Calculated properties

compound & space group & system & functional & result \\
\hline
GeSiO4 & Cc & - & r2SCAN & electron effective mass 0.52 m_e \\
WMo$_{6}$C$_{7}$ (tungsten molybdenum carbide) & Cm, #8 & -2% isotropic strain within the (100) plane & PET-OMat-S (machine-learned potential) & energy relative to the unstrained cell 19.66 meV/atom; mean in-plane stress, positive in tension -15.56 GPa \\